| crystal | space group | experiment | theory | energy of formation [eV/atom] |
|---|---|---|---|---|
| Cd3ZnGe4O12 | R-3 | - | DFT (r2SCAN) | -1.66 |
| beryllium gallium telluride BeGa₂Te₄ | I4̄ | - | r²SCAN+rVV10 | -0.41 |
| calcium europium tin chloride CaEuSnCl₆ | P312 | - | r²SCAN+rVV10 | -2.21 |
| yttrium gallium aluminum silicide Y₅GaAl₂Si₇ | P6̄m2 | - | DFT (r2SCAN) | -0.61 |
| lithium iron indium oxide Li₂FeInO₄ | Pmm2 | - | DFT (r2SCAN) | -1.87 |
| Li2Ge2O5 | C2/m | - | DFT (r2SCAN) | -1.96 |
| Cs₂PoO₃ | P6₃ | - | DFT (r2SCAN) | -1.40 |
| BaCoIrGe2 | I-4m2 | - | DFT (PBEsol) | -0.51 |
| niobium palladium selenide Nb₂Pd₃Se₈ | Pbam | - | DFT (r2SCAN) | -0.73 |
| sodium strontium phosphide NaSrP | P6₃/mmc | - | r²SCAN+rVV10 | -0.91 |
| VO(AsO4) | C2/c | - | r²SCAN+rVV10 | -1.87 |
| CuInSi2As4 | I-42m | - | DFT (r2SCAN) | -0.13 |
| BaV₃O₆(AsO₃)(TeO₃) | P6₃ | - | DFT (PBEsol) | -2.12 |
| sodium orthothiostannate (Na₄SnS₄) | P4̄2₁c | - | r²SCAN+rVV10 | -1.15 |
| fluorite-type copper dialuminide | - | CuAl2 (θ, I4/mcm): formation enthalpy = -40.2 kJ/mol | DFT (r2SCAN) | -0.21 |
| Na₂ZnSiS₄ | I4̄ | - | DFT (PBEsol) | -0.96 |
| lithium lutetium chloride LiLuCl₄ | I4₁/a | - | r²SCAN+D4 | -2.41 |
| tungsten monoboride (WB) | Pnma | WB (tetragonal, I41/amd): formation enthalpy = -66.1 kJ/mol (298 K) | DFT (r2SCAN) | -0.34 |
| Li₃AuSn intermetallic | R3m | - | r²SCAN+rVV10 | -0.48 |
| L12 Ni₃Sn | Pm3̄m | Ni3Sn (LT, P63/mmc): formation enthalpy = -93.8 kJ/mol (298 K) | DFT (PBE) | -0.17 |
| LiAlGeO₄ | P6₄22 | - | r²SCAN+rVV10 | -2.48 |
| lanthanum nickel iodide La₂Ni₂I | Ama2 | - | DFT (PBEsol) | -0.72 |
| yttrium thorium sulfide YTh₂S | R3m | - | DFT (r2SCAN) | -0.95 |
| Ba₂Pd intermetallic | I4/mmm | - | DFT (r2SCAN) | -0.38 |